First-principles data

Within GGA-PBEsol, fluorite-type PtSn2 in Fm-3m (-1.2% biaxial strain in the (110) plane) (remark: without LO-TO splitting) is found to have a maximum zone-center phonon frequency (no LO-TO splitting) of 150 cm-1.
Within PET-OMAD-S (machine-learned potential), Hg2Be2SSe3 in P3m1 (remark: without LO-TO splitting) is found to have a maximum zone-center phonon frequency (no LO-TO splitting) of 599 cm-1.
Within rVV10, CuAu-ordered CuAlSe2 in P-4m2 (-1.6% uniaxial strain along [110]) (remark: without LO-TO splitting) is found to have a maximum zone-center phonon frequency (no LO-TO splitting) of 354 cm-1.
La2Te2S in R-3m was studied in rVV10 (remark: without LO-TO splitting), where its maximum zone-center phonon frequency (no LO-TO splitting) equals 199 cm-1.
Within HSE, CaCuGe in P4/nmm, no. 129 (remark: without LO-TO splitting) is found to have a maximum zone-center phonon frequency (no LO-TO splitting) of 213 cm-1.
Within N12, arsenopyrite-type FeAsTe (-3% uniaxial strain along [010], other dimensions held) (remark: without LO-TO splitting) is found to have a maximum zone-center phonon frequency (no LO-TO splitting) of 366 cm-1.
Cu3Pt in Pm-3m was studied in GGA-PBEsol (remark: without LO-TO splitting), where its maximum zone-center phonon frequency (no LO-TO splitting) equals 243 cm-1.
Within GGA-PBEsol, Si2N2O in Cmc21 (+2.25% shear strain between [001] and [100]) (remark: without LO-TO splitting) is found to have a maximum zone-center phonon frequency (no LO-TO splitting) of 1053 cm-1.
Ta5W in P-3m1 (at 8 GPa) was studied in r²SCAN (remark: without LO-TO splitting), where its maximum zone-center phonon frequency (no LO-TO splitting) equals 189 cm-1.
LaCuAl3 in I4mm, no. 107 was studied in r²SCAN (remark: without LO-TO splitting), where its maximum zone-center phonon frequency (no LO-TO splitting) equals 329 cm-1.
BaSrNiGa in R3m (at 2 GPa) was studied in HSE03 (remark: without LO-TO splitting), where its maximum zone-center phonon frequency (no LO-TO splitting) equals 188 cm-1.
Within PET-OMAD-S (machine-learned potential), LaPt2Au in P4/mmm, no. 123 (remark: without LO-TO splitting) is found to have a maximum zone-center phonon frequency (no LO-TO splitting) of 136 cm-1.
Experimentally, unstrained BiFeO3 (R3c) has a highest zone-centre phonon of 598.84 cm⁻¹ (E mode, highest Raman-active mode). rhombohedral BiFeO3 in R3c (+1% biaxial strain in the (10-10) plane) was studied in PET-OMat-S (machine-learned potential) (remark: without LO-TO splitting), where its maximum zone-center phonon frequency (no LO-TO splitting) equals 615 cm-1.
Cd2BeSeTe2 in Imm2, no. 44 was studied in r²SCAN (remark: without LO-TO splitting), where its maximum zone-center phonon frequency (no LO-TO splitting) equals 435 cm-1.
Within GGA-PBEsol, IrSiGe in Pmn2_1, no. 31 (remark: without LO-TO splitting) is found to have a maximum zone-center phonon frequency (no LO-TO splitting) of 447 cm-1.
TaV2C2 in R-3m, no. 166 (on the lattice of HfV2C2) was studied in r²SCAN (remark: without LO-TO splitting), where its maximum zone-center phonon frequency (no LO-TO splitting) equals 602 cm-1.
Within GGA-PBEsol, MgPd5 in Cmmm (remark: without LO-TO splitting) is found to have a maximum zone-center phonon frequency (no LO-TO splitting) of 272 cm-1.
Within PET-OMAD-S (machine-learned potential), KGaS3 in Cmc21 (remark: without LO-TO splitting) is found to have a maximum zone-center phonon frequency (no LO-TO splitting) of 443 cm-1.
TiRhAl2 in P4/mmm, no. 123 was studied in GGA-PBEsol (remark: without LO-TO splitting), where its maximum zone-center phonon frequency (no LO-TO splitting) equals 357 cm-1.
Within PET-OMAD-S (machine-learned potential), A15 Zr3Sn in Pm-3n (remark: without LO-TO splitting) is found to have a maximum zone-center phonon frequency (no LO-TO splitting) of 204 cm-1.
Within HSE, TaW4 in R-3m, no. 166 (-1% biaxial strain in the (11-20) plane) (remark: without LO-TO splitting) is found to have a maximum zone-center phonon frequency (no LO-TO splitting) of 214 cm-1.
Within HSE06+D3(BJ), NaCdI3 in C2/m (on the lattice of AgCdI3) (remark: without LO-TO splitting) is found to have a maximum zone-center phonon frequency (no LO-TO splitting) of 243 cm-1.
Within MACE-MPA-0 (machine-learned potential), SnCSi in P-3m1, no. 164 (remark: without LO-TO splitting) is found to have a maximum zone-center phonon frequency (no LO-TO splitting) of 609 cm-1.
Within r²SCAN, CuAgGe2N2O2 in Pm, no. 6 (remark: without LO-TO splitting) is found to have a maximum zone-center phonon frequency (no LO-TO splitting) of 901 cm-1.
Within PET-OMAD-S (machine-learned potential), In2SbS in P4/mmm, no. 123 (remark: without LO-TO splitting) is found to have a maximum zone-center phonon frequency (no LO-TO splitting) of 184 cm-1.
Within GGA-PBEsol, In5NP4 in R3m (+1.5% uniaxial strain along [0001]) (remark: without LO-TO splitting) is found to have a maximum zone-center phonon frequency (no LO-TO splitting) of 484 cm-1.
HfZrO4 in P-4m2 (+3% shear strain between [001] and [110]) was studied in r²SCAN (remark: without LO-TO splitting), where its maximum zone-center phonon frequency (no LO-TO splitting) equals 668 cm-1.
Within GGA-PBEsol, wurtz-stannite CZSiS (+0.75% biaxial strain in the (001) plane) (remark: without LO-TO splitting) is found to have a maximum zone-center phonon frequency (no LO-TO splitting) of 503 cm-1.
Within GGA-PBEsol, Hf2ZnN in R-3m, no. 166 (remark: without LO-TO splitting) is found to have a maximum zone-center phonon frequency (no LO-TO splitting) of 545 cm-1.
Within GGA-PBEsol, Ge7C3 in Imm2, no. 44 (remark: without LO-TO splitting) is found to have a maximum zone-center phonon frequency (no LO-TO splitting) of 597 cm-1.
MgGaNO in Pca2_1, no. 29 was studied in r²SCAN (remark: without LO-TO splitting), where its maximum zone-center phonon frequency (no LO-TO splitting) equals 708 cm-1.
Within GGA-PBEsol, Sc2Ru3Sn in Cmmm, no. 65 (remark: without LO-TO splitting) is found to have a maximum zone-center phonon frequency (no LO-TO splitting) of 264 cm-1.